First-principles data

Q: What does DFT-PBEsol give for orthorhombic La$_2$ScTe (space group Cmme, orthorhombic)?
A: The electronic DOS in a window of about ±0.4 eV centered on the Fermi energy is 1.331 states/eV per atom.

Task: estimate the vdW-DF3-opt1 result for tetragonal Ti$_6$ZnSn (space group P4/mmm, tetragonal) (-1% [001] uniaxial strain).
Answer: electronic DOS in a window of about ±0.4 eV centered on the Fermi energy 1.344 states/eV per atom